First-principles data

## α-cristobalite SiO2(101) with 4.9 single Si-OH groups per nm², reaction O-Fe(C5H5)* + O3 → O-Fe(C5H5O3)* (oxidant's insertion; following O-H* + FeCp2 → O-Fe(C5H5)* + CpH; the grafted Fe is bonded to one O and one OH of the surface), lateral cell area of 1.63 nm²
RPBE//r2SCAN+rVV10 results
remark: not checked against measurements; a barrierless path may exist; one determinant describes ozone poorly
Ea (relative to an intermediate): 0.46 eV
apparent activation energy (TS relative to the separated reactants): 0.11 eV
reverse barrier: 0.48 eV